Calculated properties

a-HfO2 (6.7 F/nm²), surface O atom (bonded to H and 3 Hf; 3.5 Å below the adsorbate-free surface's top heavy atom) beside reacted HCOOH (split into CHO2 (on Hf) and H (on O)), coverage 0.84 per nm²
functional: HSE06 ΔSCF on r2SCAN+rVV10 geometries
remark: its lab check passed, but had no case like this; one small patch, and a learned potential made the glass; the surface is metastable, as it has a lower form; other products may be lower
BE(O 1s) relative to E_vac of the surface prior to adsorption (single-line experimental calibration): 537.94 eV
XPS chemical shift of O 1s from the substrate component: 2.31 eV

(101) surface of α-cristobalite SiO2 with a single-silanol density of 4.9 nm⁻², O atom (in C3H9O4Si; bonded to O and C; accepting an H bond from O) of the adsorbed product of the step O-SiMe2(OMe)* + O3 → O-SiMe(OMe)(OOOMe)* (earlier: SiMe2(OMe)2 binds at O-H and loses OMe as MeOH), coverage 0.61 per nm²
functional: PBEsol ΔSCF on r2SCAN+rVV10 geometries
remark: its lab check passed, but had no case like this; the product may have lower forms
BE(O 1s) relative to E_vac of the surface prior to adsorption (single-line experimental calibration): 539.94 eV
XPS chemical shift of O 1s from the substrate component: 2.00 eV

clean monoclinic ZrO2(-111) surface, surface O atom (bonded to 2 Zr, and to C of the adsorbate; 0.1 Å above the adsorbate-free surface's top heavy atom) beside intact adsorbed hexafluorobutadiene, coverage 0.75 per nm²
functional: r2SCAN ΔSCF on r2SCAN+rVV10 geometries
remark: its lab check passed, but had no case like this; at best metastable, as a reacted form is lower
BE(O 1s) relative to E_vac of the surface prior to adsorption (single-line experimental calibration): 537.12 eV
XPS chemical shift of O 1s from the substrate component: 1.97 eV
O 1s initial-state shift vs. the substrate line: 0.79 eV
final-state (screening) contribution to the O 1s binding energy shift from the substrate line: 1.18 eV